DFT results

| Formula | Symmetry | Case | Method | Remark | E_form [eV] |
|---|---|---|---|---|---|
| Hg3Se2Te | Pmm2 | neutral Se vacancy (site 2 of 3), vs. pure elements, 24 atoms/cell | GGA-PBEsol | - | 1.4 |
| Ni6In2SnSb | Pmm2 | neutral Ni vacancy (next to 2 In, 6 Ni, 2 Sb and 1 Sn), 30-atom cell, from the pure elements | GGA-PBEsol | - | -0.4 |
| Ga5AlP2Sb4 | P1 | neutral Ga vacancy (site 3 of 3), vs. pure elements, 24 atoms/cell | DFT-LDA | doubtful: it includes the strain energy of another functional's geometry | 2.6 |
| Ba6PtS5 | C2/m | neutral Ba self-interstitial, vs. pure elements, 36 atoms/cell | DFT-LDA | doubtful: it includes the strain energy of another functional's geometry | 2.1 |
| VRh6Ga | P4/mmm | neutral Rh vacancy (next to 8 Rh and 4 V), vs. pure elements, 32 atoms/cell | SG4 | doubtful: it includes the strain energy of another functional's geometry | 2.8 |
| Pt5Cu | P4/mmm | neutral O interstitial defect, in the platinum-rich limit, using a cell of 24 atoms | GGA-PBEsol | - | 1.7 |
| Mg3Sc6O | R-3m | neutral Mg on the Sc site (site 1 of 2), vs. pure elements, 40 atoms/cell | r²SCAN | - | 0.5 |
| Hf4ZrS8Te2 | P3m1 | neutral S vacancy (site 4 of 8), vs. pure elements, 45 atoms/cell | r²SCAN | doubtful: it includes the strain energy of another functional's geometry | 4.3 |
| HfZrSbAs | P63mc | neutral Sb vacancy, vs. pure elements, 32 atoms/cell | BEEF-vdW | doubtful: it includes the strain energy of another functional's geometry | 3.5 |
| La3Cu4P4 | Immm | neutral Cu vacancy (4-fold site), vs. pure elements, 33 atoms/cell | HSE | doubtful: it includes the strain energy of another functional's geometry | 0.2 |
| Ta2Nb5Rh | I4/mmm | neutral Ta vacancy, 32-atom cell, from the pure elements | GGA-PBEsol | - | 3.4 |
| Mg4Ga2N | I41/amd | neutral Mg vacancy (9-fold site), vs. pure elements, 28 atoms/cell | rev-vdW-DF2 | doubtful: it includes the strain energy of another functional's geometry | 1.3 |